Within harmonic transition-state theory on r²SCAN+rVV10//rev-vdW-DF2, chd* → cyclo[CH2CHCHCHCHCH]* + H* on Ru(0001) with 2.9 CH2CHCH2 nm⁻² preadsorbed (1.02 nm² cell, chd: 1,3-cyclohexadiene) (remark: the same calculation in rev-vdW-DF2 missed its lab check on clean surfaces' barriers; may be too fast, as any rise to the separated fragments isn't counted) is found to have a log10(k1/s⁻¹), forward step, T = 200 °C of 11.9, a log10(k1/s⁻¹), forward step, T = 300 °C of 12.2 and a log10(k1/s⁻¹), forward step, T = 400 °C of 12.3.

Within harmonic transition-state theory on r²SCAN+rVV10//rev-vdW-DF2, the reaction Al(CH3CH(CH2)CH3)3* → Al(CH3CH(CH2)CH3)2* + CH3CH(CH2)CH3* on Al-terminated RuAl(100) precovered with 1.9 acac per nm² (1.61 nm² cell, acac: acetylacetonate) (remark: the same calculation in rev-vdW-DF2 missed its lab check on clean surfaces' barriers; the barrier may be too high, as the path starts above the reactants' lowest state; only an estimate, as no saddle converged; may be too fast, as any rise to the separated fragments isn't counted) is found to have a log10(k1/s⁻¹), forward step, T = 200 °C of 2.3, a log10(k1/s⁻¹), forward step, T = 300 °C of 4.0 and a log10(k1/s⁻¹), forward step, T = 400 °C of 5.2.

the reaction of adsorbed MoO2Cl2 with adsorbed Si to give adsorbed MoO2Cl and adsorbed SiCl on Mo(321) pre-covered with 5.4 Si atoms per nm² (in-plane cell area 1.11 nm²) was studied in harmonic transition-state theory on rev-vdW-DF2 (remark: this method missed its lab check on clean surfaces' barriers; it may split as it lands; the barrier may be too low, as DFT didn't follow the whole path; may be too fast, as any rise to the separated fragments isn't counted), where its base-10 logarithm of the per-site forward rate constant in s⁻¹ at 200 °C and unit coverages equals 2.5, its base-10 logarithm of the per-site forward rate constant in s⁻¹ at 300 °C and unit coverages equals 4.3 and its base-10 logarithm of the per-site forward rate constant in s⁻¹ at 400 °C and unit coverages equals 5.5.

the AlH(CH3)2* → Al(CH3)2* + H* step on Al/Sc-terminated Al3Sc(111) carrying 2.5 preadsorbed acetylacetonate (acac) ligands per nm² (2.03 nm² cell, acac: acetylacetonate) was studied in harmonic transition-state theory on optB88-vdW//rev-vdW-DF2 (remark: the same calculation in rev-vdW-DF2 missed its lab check on clean surfaces' barriers; the layer rearranges into a higher form than its reference, and a lower one may exist), where its log10(k1/s⁻¹), forward step, T = 200 °C equals 9.5, its log10(k1/s⁻¹), forward step, T = 300 °C equals 10.1, its log10(k1/s⁻¹), forward step, T = 400 °C equals 10.5, its log10(k_rev/s⁻¹) at 300 °C, per site at unit coverages equals 4.4 and its log10(sr) at 300 °C, with sr the reactive sticking coefficient without blocking by the layer equals 0.0.

Within harmonic transition-state theory on optB88-vdW//rev-vdW-DF2, the reaction HCOOH* → HCOO* + H* on Ir(111) precovered with 2.9 PF3 per nm² (1.03 nm² cell) (remark: the same calculation in rev-vdW-DF2 missed its lab check on clean surfaces' barriers) is found to have a log10(k1/s⁻¹), forward step, T = 200 °C of 10.0, a log10(k1/s⁻¹), forward step, T = 300 °C of 10.5, a log10(k1/s⁻¹), forward step, T = 400 °C of 10.9 and a log10(k_rev/s⁻¹) at 300 °C, per site at unit coverages of 5.5.

SiH2OCH3* → SiHOCH3* + H* on Si-terminated HfSi(210) (b < c < a) was studied in harmonic transition-state theory on rev-vdW-DF2 (remark: this method missed its lab check on barriers), where its log10(k1/s⁻¹), forward step, T = 200 °C equals 11.1, its log10(k1/s⁻¹), forward step, T = 300 °C equals 11.5, its log10(k1/s⁻¹), forward step, T = 400 °C equals 11.8 and its log10(k_rev/s⁻¹) at 300 °C, per site at unit coverages equals 11.6.

the reaction Co(CH3C(O)CC(CH3)O)(acac)2* → Co(acac)2* + CH3C(O)CC(CH3)O* on Co/Si-terminated CoSi2(110) (acac: acetylacetonate) was studied in harmonic transition-state theory on r²SCAN+rVV10//rev-vdW-DF2 (remark: the same calculation in rev-vdW-DF2 missed its lab check on barriers; the barrier may be too low, as DFT didn't follow the whole path; the saddle is mainly another motion than the bond's breaking), where its log10(k1/s⁻¹), forward step, T = 200 °C equals 11.0, its log10(k1/s⁻¹), forward step, T = 300 °C equals 11.3 and its log10(k1/s⁻¹), forward step, T = 400 °C equals 11.5.

Within harmonic transition-state theory on RPBE//rev-vdW-DF2, the reaction of adsorbed hfac with adsorbed N2H4 to give adsorbed Hhfac and adsorbed NH2NH on Rh(100) (Hhfac: hexafluoroacetylacetone (enol), hfac: hexafluoroacetylacetonate) (remark: a lower minimum lies just before the saddle) is found to have a base-10 logarithm of the per-site forward rate constant in s⁻¹ at 200 °C and unit coverages of 9.7, a base-10 logarithm of the per-site forward rate constant in s⁻¹ at 300 °C and unit coverages of 10.1 and a base-10 logarithm of the per-site forward rate constant in s⁻¹ at 400 °C and unit coverages of 10.4.

CH3CH2CH3* → CH3CHCH3* + H* on the Ni/Si-terminated NiSi(010) surface (lattice parameters b < a < c) was studied in harmonic transition-state theory on r²SCAN+rVV10//rev-vdW-DF2 (remark: the same calculation in rev-vdW-DF2 missed its lab check on barriers), where its log10(k1/s⁻¹), forward step, T = 200 °C equals 1.2, its log10(k1/s⁻¹), forward step, T = 300 °C equals 3.1, its log10(k1/s⁻¹), forward step, T = 400 °C equals 4.4, its log10(k_rev/s⁻¹) at 300 °C, per site at unit coverages equals -3.1 and its log₁₀ of the surface reaction probability per collision from the gas phase at 300 °C equals -9.1.

Si3H8* → SiH3SiHSiH3* + H* over RuSi(110) in the CsCl structure type, Ru/Si-terminated, carrying 3.1 PF3/nm² (in-plane cell area 0.97 nm²) was studied in harmonic transition-state theory on rev-vdW-DF2 (remark: this method missed its lab check on clean surfaces' barriers; an adsorbate has partly split; it may split as it lands), where its log10(k1/s⁻¹), forward step, T = 200 °C equals 7.0, its log10(k1/s⁻¹), forward step, T = 300 °C equals 8.0 and its log10(k1/s⁻¹), forward step, T = 400 °C equals 8.7.

the reaction Al(acac)I* → AlI* + acac* on Al-terminated NiAl(100) (acac: acetylacetonate) was studied in harmonic transition-state theory on optB88-vdW//rev-vdW-DF2 (remark: the same calculation in rev-vdW-DF2 missed its lab check on barriers), where its log10(k1/s⁻¹), forward step, T = 200 °C equals 3.2, its log10(k1/s⁻¹), forward step, T = 300 °C equals 5.1, its log10(k1/s⁻¹), forward step, T = 400 °C equals 6.4 and its log10(k_rev/s⁻¹) at 300 °C, per site at unit coverages equals 5.2.

Within harmonic transition-state theory on rev-vdW-DF2, the reaction SiH4* → SiH3* + H* on Si-terminated Mo3Si(110) precovered with 3.7 PF3 per nm² (in-plane cell area 1.35 nm²) (remark: this method missed its lab check on clean surfaces' barriers; the layer rearranges into a higher form than its reference, and a lower one may exist) is found to have a log10(k1/s⁻¹), forward step, T = 200 °C of 11.6, a log10(k1/s⁻¹), forward step, T = 300 °C of 12.0, a log10(k1/s⁻¹), forward step, T = 400 °C of 12.2, a log10(k_rev/s⁻¹) at 300 °C, per site at unit coverages of 12.2 and a log10(sr) at 300 °C, with sr the reactive sticking coefficient without blocking by the layer of 0.0.

the reaction AlH(CH3)2* → AlH(CH3)* + CH3* on Al-terminated θ-CuAl2(001) precovered with 2.2 dmap per nm² (1.83 nm² cell, dmap: 1-dimethylamino-2-propoxide) was studied in harmonic transition-state theory on r²SCAN+rVV10//rev-vdW-DF2 (remark: the same calculation in rev-vdW-DF2 missed its lab check on clean surfaces' barriers; the layer rearranges into a higher form than its reference, and a lower one may exist; the surface itself rearranges), where its log10(k1/s⁻¹), forward step, T = 200 °C equals 5.4, its log10(k1/s⁻¹), forward step, T = 300 °C equals 6.8 and its log10(k1/s⁻¹), forward step, T = 400 °C equals 7.8.

the HfN(100) surface step HfNI(a) → HfI(a) + N(a) (Hf/N-terminated face) was studied in harmonic transition-state theory on rev-vdW-DF2 (remark: this method missed its lab check on barriers), where its log10(k1/s⁻¹), forward step, T = 200 °C equals -25.3, its log10(k1/s⁻¹), forward step, T = 300 °C equals -18.8, its log10(k1/s⁻¹), forward step, T = 400 °C equals -14.2 and its log10(k_rev/s⁻¹) at 300 °C, per site at unit coverages equals 6.6.

the reaction Si3H8* → SiH3SiHSiH3* + H* on Si-terminated tetragonal WSi2(112) precovered with 9.6 Si per nm² (1.24 nm² cell) was studied in harmonic transition-state theory on rev-vdW-DF2 (remark: this method missed its lab check on clean surfaces' barriers), where its log10(k1/s⁻¹), forward step, T = 200 °C equals 9.3, its log10(k1/s⁻¹), forward step, T = 300 °C equals 9.7, its log10(k1/s⁻¹), forward step, T = 400 °C equals 10.0 and its log₁₀ of the surface reaction probability per collision from the gas phase at 300 °C equals -0.6.

Within harmonic transition-state theory on rev-vdW-DF2, the step cyclo[C(CH3)N(CH3)SiN(CH3)]* → SiN(C(CH3)(NCH3))(CH3)* on the Ni(111) slab (remark: this method missed its lab check on barriers) is found to have a log10(k1/s⁻¹), forward step, T = 200 °C of 8.8, a log10(k1/s⁻¹), forward step, T = 300 °C of 9.6, a log10(k1/s⁻¹), forward step, T = 400 °C of 10.1 and a lg(k_rev/s⁻¹) at 300 °C of 6.7.

Within harmonic transition-state theory on RPBE//rev-vdW-DF2, the reaction Ni(CH3C(O)CHC(CH2)O)(acac)* → Ni(acac)* + CH3C(O)CHC(CH2)O* on Al-terminated Ni2Al3(10-11) (acac: acetylacetonate) (remark: the barrier may be far too high, as the path may not begin at the reactant's lowest pose) is found to have a log10(k1/s⁻¹), forward step, T = 200 °C of 4.6, a log10(k1/s⁻¹), forward step, T = 300 °C of 6.1, a log10(k1/s⁻¹), forward step, T = 400 °C of 7.1 and a log10(k_rev/s⁻¹) at 300 °C, per site at unit coverages of -6.4.

Within harmonic transition-state theory on RPBE//rev-vdW-DF2, the reaction Zr(N(CH3)2)(Cp)* → Zr(Cp)* + N(CH3)2* on Al-terminated D023-ZrAl3(110) (remark: the barrier may be too low, as DFT didn't follow the whole path) is found to have a log10(k1/s⁻¹), forward step, T = 200 °C of 4.7, a log10(k1/s⁻¹), forward step, T = 300 °C of 6.2, a log10(k1/s⁻¹), forward step, T = 400 °C of 7.2 and a log10(k_rev/s⁻¹) at 300 °C, per site at unit coverages of 1.0.

Within harmonic transition-state theory on rev-vdW-DF2, the reaction TiBr4* → TiBr3* + Br* on Si-terminated C54-TiSi2(111) precovered with 5.9 I per nm² (1.36 nm² cell) (remark: this method missed its lab check on clean surfaces' barriers; the layer has a lower arrangement that the search missed; the layer rearranges into a higher form than its reference, and a lower one may exist; only an estimate, as no saddle converged; may be too fast, as any rise to the separated fragments isn't counted) is found to have a log10(k1/s⁻¹), forward step, T = 200 °C of 8.8, a log10(k1/s⁻¹), forward step, T = 300 °C of 9.4 and a log10(k1/s⁻¹), forward step, T = 400 °C of 9.8.

Within harmonic transition-state theory on r²SCAN+rVV10//rev-vdW-DF2, the reaction CoCp(CO)2* → Co(CO)2* + (Cp)* on Co/Si-terminated CoSi(100) precovered with 6.4 Cl per nm² (1.56 nm² cell) (remark: the same calculation in rev-vdW-DF2 missed its lab check on clean surfaces' barriers; the surface itself rearranges; the energy of spin polarization is rev-vdW-DF2's; the layer rearranges into a higher form than its reference, and a lower one may exist; DFT didn't follow the whole path; the slab's lower magnetic state isn't used; may be too fast, as any rise to the separated fragments isn't counted) is found to have a log10(k1/s⁻¹), forward step, T = 200 °C of -6.3, a log10(k1/s⁻¹), forward step, T = 300 °C of -2.9 and a log10(k1/s⁻¹), forward step, T = 400 °C of -0.5.

PF_ads → F_ads + P_ads on the (111) surface of platinum was studied in harmonic transition-state theory on r²SCAN+rVV10//rev-vdW-DF2 (remark: the same calculation in rev-vdW-DF2 missed its lab check on barriers), where its log10(k1/s⁻¹), forward step, T = 200 °C equals -3.4, its log10(k1/s⁻¹), forward step, T = 300 °C equals -0.5, its log10(k1/s⁻¹), forward step, T = 400 °C equals 1.5 and its log10(k_rev/s⁻¹) at 300 °C, per site at unit coverages equals 10.1.

the reaction Al(CH3)2Cl* → Al(CH3)2* + Cl* on Al-terminated Al3Ta(110) precovered with 8.6 C per nm² (1.4 nm² cell) was studied in harmonic transition-state theory on optB88-vdW//rev-vdW-DF2 (remark: the same calculation in rev-vdW-DF2 missed its lab check on clean surfaces' barriers; the surface itself rearranges; an adsorbed state may be short-lived; it may split as it lands; the layer has a lower arrangement that the search missed; may include a further rebuilding of the surface; further bonds break past the saddle), where its log10(k1/s⁻¹), forward step, T = 200 °C equals 7.8, its log10(k1/s⁻¹), forward step, T = 300 °C equals 8.7 and its log10(k1/s⁻¹), forward step, T = 400 °C equals 9.4.

the reaction AlH(CH3)2* → AlH(CH3)* + CH3* on Al-terminated Al3Ti(110) whose surface already holds 3.6 N(CH3)2 per nm² (in-plane cell area 1.4 nm²) was studied in harmonic transition-state theory on rev-vdW-DF2 (remark: this method missed its lab check on clean surfaces' barriers; the layer rearranges into a higher form than its reference, and a lower one may exist; an adsorbed state may be short-lived; it may split as it lands; the saddle has no imaginary mode on a rigid slab), where its log10(k1/s⁻¹), forward step, T = 200 °C equals 11.6, its log10(k1/s⁻¹), forward step, T = 300 °C equals 11.7 and its log10(k1/s⁻¹), forward step, T = 400 °C equals 11.7.

the reaction OH* → H* + O* on Si-terminated IrSi(011) (axes b < a < c) precovered with 15.3 Si per nm² (in-plane cell area 1.57 nm²) was studied in harmonic transition-state theory on optB88-vdW//rev-vdW-DF2 (remark: the same calculation in rev-vdW-DF2 missed its lab check on clean surfaces' barriers; the barrier may be too high, as the path starts above the reactants' lowest state; the surface itself rearranges; the layer is metastable), where its log10(k1/s⁻¹), forward step, T = 200 °C equals 5.6, its log10(k1/s⁻¹), forward step, T = 300 °C equals 6.7 and its log10(k1/s⁻¹), forward step, T = 400 °C equals 7.5.